HoRh2 (Fd-3m), (210) surface; r2SCAN meta-GGA; work function 3.79 eV
Ag2SiTe2Se(010) surface (Imm2); r2SCAN+rVV10; work function 4.80 eV
Ni2CuIn intermetallic (Fm-3m), (331) surface, spin polarization neglected; r2SCAN meta-GGA; work function 4.53 eV
Mo2Ni6P3 (molybdenum nickel phosphide) (Pmmn), (010) surface, spin polarization neglected; r2SCAN meta-GGA; work function 4.83 eV